Calculated properties

DFT (r2SCAN) predicts that trigonal CoGaMn (space group P-3m1) has a formation energy of -0.23 eV/atom. DFT (r2SCAN) predicts that orthorhombic Cu4Si2Y (space group Cmmm) has a formation energy of -0.42 eV/atom. DFT (r2SCAN) gives cubic CaIn5O8 (space group F-43m) a formation energy of -1.96 eV/atom. DFT (r2SCAN) predicts that orthorhombic BeHf3N (space group Cmcm) has a formation energy of -0.92 eV/atom. hybrid DFT (HSE06) gives rhombohedral Nb3O6Ti (space group R-3) a formation energy of -2.69 eV/atom. r2SCANh predicts that BaB2S4 (space group Cc) has a formation energy of -1.18 eV/atom. r2SCAN+rVV10 predicts that tetragonal ordered ZnSe0.2S0.8 (space group I-4m2) has a formation energy of -0.94 eV/atom. DFT (r2SCAN) gives tetragonal BFe5Sn2 (space group I4/mcm) a formation energy of 0.18 eV/atom.